At the DFT-r2SCAN level, La2Ni4Ga5 [Fmmm] shows a ΔHf of -0.54 eV per atom.

At the r2SCAN+U level, Na2Ce2Cl7 [Imm2] shows a ΔHf of -2.39 eV per atom.

According to DFT-r2SCAN, titanium diarsenide [Pnnm] has a ΔHf of -0.69 eV per atom.

According to DFT-r2SCAN, V6Cr5Co [Immm] has a ΔHf of -0.02 eV per atom.

At the DFT-r2SCAN level, Fe2CoAl [Immm] shows a ΔHf of -0.24 eV per atom.

At the DFT-r2SCAN level, Sc2Ga [P63/mmc] shows a ΔHf of -0.54 eV per atom.

At the DFT-r2SCAN level, Ta3Nb4Mo2 [C2/m] shows a ΔHf of -0.06 eV per atom.

At the r2SCAN+U level, Eu2ZnNiO6 [P21/c] shows a ΔHf of -2.22 eV per atom.

According to DFT-r2SCAN, Rb3CuO2 [P21/c] has a ΔHf of -1.14 eV per atom.

At the r2SCAN+rVV10 level, MnHfTe4 [P2/m] shows a ΔHf of -0.65 eV per atom.

At the DFT-r2SCAN level, AuSi [C2/m] shows a ΔHf of 0.01 eV per atom.

At the DFT-r2SCAN level, Pd2MnIn [Pmmm] shows a ΔHf of -0.54 eV per atom.

According to DFT-r2SCAN, Mg3IrPt2 [P4/mmm] has a ΔHf of -0.71 eV per atom.

According to DFT-r2SCAN, YCu2In [P63/mmc] has a ΔHf of -0.36 eV per atom.

At the r2SCAN+rVV10 level, YZrSb2 [R-3m] shows a ΔHf of -1.06 eV per atom.

According to DFT-r2SCAN, Pd2Pt3Ga2 [C2/m] has a ΔHf of -0.47 eV per atom.

According to DFT-r2SCAN, NbWAl6 [P4/mmm] has a ΔHf of -0.31 eV per atom.

At the DFT-r2SCAN level, ScMg2Sn2 [Cmcm] shows a ΔHf of -0.32 eV per atom.

According to DFT-r2SCAN, MgPd5Au2 [I4/mmm] has a ΔHf of -0.32 eV per atom.

According to DFT-r2SCAN, NiPt3Al [Cmcm] has a ΔHf of -0.60 eV per atom.

At the DFT-r2SCAN level, Co2Rh9Zn [P4/mmm] shows a ΔHf of -0.04 eV per atom.

According to r2SCAN+U+rVV10, CsCuNiCl6 [C2] has a ΔHf of -1.04 eV per atom.

According to r2SCAN+rVV10, Pb2HgSnBr8 [P2/m] has a ΔHf of -0.81 eV per atom.

According to r2SCAN+U, CsPbNpCl6 [Imma] has a ΔHf of -1.97 eV per atom.

At the r2SCAN+rVV10 level, Cs2CoCrS4 [Fddd] shows a ΔHf of -1.07 eV per atom.

At the r2SCAN+rVV10 level, C7H10S2 [Fdd2] shows a ΔHf of -0.03 eV per atom.

According to r2SCAN+rVV10, C8H24MnN2Se10Sn4 [I-4] has a ΔHf of -0.26 eV per atom.

At the DFT-r2SCAN level, SrZn5Ga7 [Imm2] shows a ΔHf of -0.08 eV per atom.

At the r2SCAN+rVV10 level, Li2CuI3 [Cc] shows a ΔHf of -0.95 eV per atom.

At the DFT-r2SCAN level, Na2ZnH4 [Pnma] shows a ΔHf of -0.23 eV per atom.

According to DFT-r2SCAN, Sc4IrAu3 [P4/mmm] has a ΔHf of -0.91 eV per atom.

At the DFT-r2SCAN level, Ag2Au9Zn [P4/mmm] shows a ΔHf of -0.08 eV per atom.